Computed values

| crystal | space group | system | method | remark | result | measured |
|---|---|---|---|---|---|---|
| Zr3Rh2PdAl3 | P-62m | (10-10) surface, 18.5 Å film | r2SCAN | - | mean nearest-neighbour (NN) spacing 2.640 Å; z_max − z_min of the slab's atomic positions 16.96 Å; minimum interatomic distance 2.538 Å | - |
| B4HfNb2 | Immm, orthorhombic | neutral Hf-on-Nb antisite (Hf(Nb)), 35-atom cell | PBEsol | - | DOS within ~0.4 eV of EF 0.164 states/eV per atom | - |
| BaAuO2 | R-3m | (11-20) surface, 10.4 Å film | r2SCAN | - | DOS within ~0.2 eV of EF 1.615 states/eV per atom | - |
| YTiGe | I4/mmm | (100) surface, 4.0 Å film | r2SCAN | - | mean nearest-neighbour (NN) spacing 2.719 Å; z_max − z_min of the slab's atomic positions 2.369 Å; minimum interatomic distance 2.621 Å | - |
| Fe2O7P2 (010) | C2/m, monoclinic | 8.0 Å film | PBEsol | doubtful: the cells may differ in a second way, such as a distortion that only some of them made, so their differences needn't come from the stated change | ionization potential 4.8 eV | - |
| Ni4Al | Imma | (001) surface, 5.9 Å film | optPBE-vdW | - | magnetic moment 0.2 μB per atom | - |
| GeHfN4Si | Cm, monoclinic | Ta-on-Hf substitution (Ta(Hf)) (6-fold site), 1 in 4 | PBEsol | - | substitution energy E_sub 1.5 eV | - |
| Ag2GeHgSe4 (100) | I-42m, tetragonal | 11.8 Å film | vdW-DF-C09 | - | electron affinity (EA) 5.0 eV | - |
| high-pressure clinoenstatite (MgSiO3) | C2/c | Sb substituting for Si, 1 in 12 | PET-OMat-S (machine-learned potential) | - | substitution energy E_sub 6.2 eV | - |
| GeHfMg2O6 | R3, rhombohedral | - | HSE06 | doubtful | orientationally averaged effective hole mass (harmonic average) 1.585 m₀ | - |
| Al3RhRu2 (110) | P4/mmm, tetragonal | 8.4 Å film | PET-OMat-S (machine-learned potential) | - | surface energy γ 2.1 J/m2 | - |
| H2MnOCl2 | Pnma | (100) surface, 8.9 Å film | HSE06 | - | theoretical band gap 4.7 eV | - |
| hexagonal BaO3Ti | - | - | HISS | - | theoretical largest eigenvalue gap in the neighborhood of the Fermi level 4.025 eV; theoretical energy gap between occupied and unoccupied states 4.025 eV | BaO3Ti (perovskite): band gap = 3.2 eV (approximate, undoped) |
| ordered SrPd2In1.5Ga0.5 | P-4m2, tetragonal | K-on-Sr substitution (K(Sr)), 1 in 8 | r2SCAN | - | substitution energy E_sub 1.5 eV | - |
| NbSeSi | P4/nmm, tetragonal | Zn-on-Si substitution (Zn(Si)), 1 in 8 | r²SCAN+D3(BJ)-ATM | - | substitution energy E_sub 0.7 eV | - |
| CoNi2Si5V | Imm2, orthorhombic | - | LDA | - | DOS within ~0.2 eV of EF 0.367 states/eV per atom | - |
| C4SiTa2Zr | P3m1, trigonal | - | PBEsol | - | DOS within ~0.2 eV of EF 0.597 states/eV per atom; Voigt–Reuss–Hill shear modulus 57.14 GPa; VRH-averaged elastic modulus E 155.8 GPa; C11 292.9 GPa; C12 126.3 GPa; C13 154.6 GPa | - |
| LiRbSe (100) | P4/nmm, tetragonal | 20.5 Å film | vdW-DF-C09 | doubtful: it includes the strain energy of another functional's geometry | surface energy γ 0.5 J/m2 | - |
| F6PdSb (001) | Fm-3m, cubic | 8.3 Å film | r2SCAN | - | surface energy γ 0.1 J/m2 | - |
| Al3Cu3Ni2 (10-10) | P-62m, hexagonal | 11.2 Å film | PBEsol | - | work function 4.7 eV | - |
| F6GaY (001) | Fm-3m, cubic | 16.2 Å film | BLYP | doubtful: it includes the strain energy of another functional's geometry | surface energy γ 0.6 J/m2 | - |
| Si3Ti2 | P63/mmc, hexagonal | neutral Ti vacancy (V(Ti)), 40-atom cell, Si-rich | LDA | doubtful: it includes the strain energy of another functional's geometry | formation energy 2.3 eV | - |
| CCr2Rh2 (10-11) | R-3m, rhombohedral | 7.0 Å film | r2SCAN | doubtful | surface energy γ 2.0 J/m2 | - |
| ordered Ba0.5Sr0.5Ga3Al0.25In0.75 | I4mm, tetragonal | - | r2SCAN | doubtful | DOS within ~0.4 eV of EF 0.298 states/eV per atom | - |